Simulation summary

Within r2SCAN+rVV10//rev-vdW-DF2, the reaction HCO* → CO* + H* on Mo/Si-terminated tetragonal MoSi2(110) (remark: not checked against measurements) is found to have a reaction energy (each species adsorbed separately) of -0.02 eV.
Within r2SCAN+rVV10, the reaction [C2H5O]* + HfCp(NMe2)3 → NMe2* + [C2H5O]Hf(C5H5)(NMe2)2 (HfCp(NMe2)3 = (cyclopentadienyl)tris(dimethylamido)hafnium) at a full inhibitor layer of ethanol (bound by EtOH → C2H5O* + ½ H2; 5.7 per nm²), less one molecule per cell, on bare Ru(0001) slab (cell footprint 1.57 nm²) (remark: not checked against measurements) is found to have a reaction energy (from the separated reactants to the adsorbed products) of -0.48 eV.
The reaction HfCl4 → HfCl3* + Cl* at a full inhibitor layer of aniline (bound by aniline → C6H6N* + ½ H2; 2.6 per nm²) on bare Mo(110) (1.54 nm² cell) was studied in optB88-vdW//r2SCAN+rVV10 (remark: not checked against measurements; the inhibitors move aside, over an unknown barrier), where its reaction energy (from the separated reactants to the adsorbed products) equals -0.63 eV.
Within r2SCAN+rVV10//rev-vdW-DF2, TiBr4* dissociation into TiBr3* and Br* on the Si-terminated C49-TiSi2(021) surface (a < c < b) (remark: this method puts whole depositions too far uphill; the surface itself rearranges) is found to have a reaction energy (each species adsorbed separately) of -1.75 eV.
The reaction O-H* + BuCHCH2 → O-(BuCHCH2·H)* (BuCHCH2 = 1-hexene) on amorphous Al2O3 with 7.2 OH per nm² (1.11 nm² cell) was studied in HSE06-D3(BJ)//r2SCAN+rVV10 (remark: not checked against measurements; one patch of a glass that a learned potential made; the slab has a lower form), where its reaction energy (from the separated reactants to the adsorbed products) equals -1.06 eV.
CNH2_ads → CNH_ads + H_ads on silicon-terminated NbSi2(10-12) was studied in optB88-vdW//rev-vdW-DF2 (remark: not checked against measurements; the surface itself rearranges), where its reaction energy (each species adsorbed separately) equals -0.46 eV.
Within ωB97M-V//r2SCAN+rVV10, the reaction [C5HF6O2]* + HfCl4 → Cl* + [C5HF6O2]HfCl3 at a full inhibitor layer of hexafluoroacetylacetone (enol) (bound by Hhfac + NH2* → C5HO2F6* + NH3; 1.7 per nm²), less one molecule per cell, on amorphous Si3N4 with 4.3 NH2 and 4.3 NH per nm² (1.16 nm² cell) (remark: not checked against measurements; its edge-sharing tetrahedra may be unusually reactive; one patch of a glass that a learned potential made; other bonds change too; the slab has a lower form) is found to have a reaction energy (from the separated reactants to the adsorbed products) of -1.42 eV and a reaction energy (from the separated reactants to the separated products) of 0.05 eV.
The reaction O-[C4H12NSi]* + RuCp2 → O-Ru(C5H5)* + [C4H12NSi]C5H5 (RuCp2 = bis(cyclopentadienyl)ruthenium) at a full inhibitor layer of bis(dimethylamino)dimethylsilane (bound by SiMe2(NMe2)2 + H* → SiC4H12N* + C2H7N; 2.1 per nm²), less one molecule per cell, on a-SiO2 with an OH site density of 4.1 sites/nm² (cell footprint 1.45 nm²) was studied in ωB97M-V//r2SCAN+rVV10 (remark: not checked against measurements; one patch of a glass that a learned potential made; the reference layer relaxed to a lower form; the slab has a lower form), where its reaction energy (from the separated reactants to the adsorbed products) equals 2.55 eV and its reaction energy (from the separated reactants to the separated products) equals 3.60 eV.
the reaction CHNH* → CH* + NH* on Al-terminated RuAl(100) was studied in RPBE//rev-vdW-DF2 (remark: not checked against measurements), where its reaction energy (each species adsorbed separately) equals 0.65 eV.
Within RPBE//rev-vdW-DF2, the elementary step Al(CH3)2* + * → Al(CH3)* + CH3* on Cu(111) (remark: this method puts whole depositions too far uphill) is found to have a reaction energy (each species adsorbed separately) of 0.44 eV.
The reaction C5H13O3Si* + H* → C5H14O3Si at a full inhibitor layer of trimethoxy(propyl)silane (bound by Si(nPr)(OMe)3 + H* → SiC5H13O2* + CH4O; 1.6 per nm²) on a-Ta2O5 with an OH site density of 4.7 sites/nm² (cell footprint 1.27 nm²) was studied in rev-vdW-DF2//r2SCAN+rVV10 (remark: r2SCAN+rVV10 missed its lab check on layers' densities and losses; one patch of a glass that a learned potential made; other bonds change too; the slab has a lower form), where its reaction energy (to the adsorbed products) equals 0.53 eV, its reaction energy (to the separated products) equals 2.11 eV and its desorption energy of the gaseous product equals 1.57 eV.
Within optB88-vdW//rev-vdW-DF2, MoO2I_ads → MoO2_ads + I_ads on silicon-terminated Mo3Si(110) (remark: this method puts whole depositions too far uphill) is found to have a reaction energy (each species adsorbed separately) of -0.03 eV.
Within rev-vdW-DF2, the surface dissociation step AlHBr* + * → AlH* + Br* on Al/Sc-terminated Al3Sc(111) (remark: this method puts whole depositions too far uphill) is found to have a reaction energy (each species adsorbed separately) of -0.03 eV.
the reaction CCHCO* → CHC* + CO* on Co(0001) was studied in optB88-vdW//rev-vdW-DF2 (remark: not checked against measurements), where its reaction energy (each species adsorbed separately) equals -0.74 eV.
The reaction Si-C + H2O → Si-OH + H-C of one molecule with one Si-C bond in hydrogen-free a-SiOC containing 9 at.% carbon (Si42C10O64 cell) (Si–C 1.89 Å, one bond taken as typical, target Si linked to 2 O and 2 C, outgoing C linked to 4 Si at 84°/103°/112° to the bond) was studied in rev-vdW-DF2 on r2SCAN+rVV10 geometries (remark: the same calculation in r2SCAN+rVV10 missed its lab check on reaction energies; the glass is a bond-switching model), where its reaction energy (from the free gas and the empty glass, negative if favourable) equals -0.12 eV.
Within optB88-vdW//rev-vdW-DF2, the reaction CH2CH* → CH2C* + H* on Ir(111) (remark: not checked against measurements) is found to have a reaction energy (each species adsorbed separately) of -0.39 eV.
Within r2SCAN on r2SCAN+rVV10 geometries, the reaction Si-N + CH3OH → Si-OCH3 + H-N of one molecule with one Si-N bond in hydrogenated amorphous silicon carbonitride (a-SiCN:H, 39 at.% H, Si36N22C28H54 cell) (single reaction site chosen for low E_product, 1.79 Å bond, first shell of attacked Si: 4 N, of leaving N: 3 Si, θ at N = 112° and 127° relative to the bond) (remark: the same calculation in r2SCAN+rVV10 missed its lab check on reaction energies; the glass is a bond-switching model) is found to have a reaction energy (from the free gas and the empty glass, negative if favourable) of -1.58 eV.
Within r2SCAN+rVV10//rev-vdW-DF2, the reaction Ti(N(CH3)2)* → Ti* + N(CH3)2* on Si-terminated TiSi(210) (axes b < c < a) (remark: this method puts whole depositions too far uphill) is found to have a reaction energy (each species adsorbed separately) of 0.90 eV.
the surface dissociation step CH2CHCH2* + * → CH2CHCH* + H* on Al/Ir-terminated IrAl(110) was studied in RPBE//rev-vdW-DF2 (remark: not checked against measurements), where its reaction energy (each species adsorbed separately) equals 0.29 eV.
The reaction O-H* + HfCp2Cl2 → O-Hf(C5H5)2Cl* + HCl (HfCp2Cl2 = dichlorobis(cyclopentadienyl)hafnium) on amorphous MoO3 with an OH density of 4.1 nm⁻², as a model of native Mo oxide (cell footprint 1.46 nm²) was studied in HSE06-D3(BJ)//r2SCAN+rVV10 (remark: not checked against measurements; one patch of a glass that a learned potential made), where its reaction energy (from the separated reactants to the separated products) equals -0.34 eV.
the reaction cyclo[C(CF3)CHC(CF3)OSiO]* → SiOC(CF3)(CHC(CF3)(O))* on Rh(211) was studied in rev-vdW-DF2 (remark: not checked against measurements), where its reaction energy (each species adsorbed separately) equals 0.09 eV.
Within rev-vdW-DF2, the reaction Pt(CH3)3(Cp)* → Pt(CH2)(CH3)2(Cp)* + H* on Si-terminated PtSi(011) (axes b < a < c) (remark: this method puts whole depositions too far uphill) is found to have a reaction energy (each species adsorbed separately) of -2.20 eV.
Within optB88-vdW//rev-vdW-DF2, the reaction MoH(NH2)Cp2* + H* → Mo(NH2)Cp2* + H2* on Mo/N-terminated β-Mo2N(001) (remark: this method puts whole depositions too far uphill) is found to have a reaction energy (each species adsorbed separately) of 0.32 eV.
The reaction SiH2Cl* + H* → SiH2* + HCl(g) (elimination from an adsorbed fragment; the group's Cl leaves with the other site's H, and its Si atom bonds to that site) at an atom of a step's edge and the lower terrace's nearest (Si-SiH2Cl and C-H) on otherwise H-terminated 4H-SiC(000-1) with bilayer steps (cell cross-section 2.62 nm² parallel to the surface) was studied in r2SCAN+rVV10 (remark: not checked against measurements), where its reaction energy (to the separated products) equals 1.80 eV, its reaction energy (to the adsorbed products, before desorption) equals 1.51 eV and its desorption energy of the gaseous product equals 0.29 eV.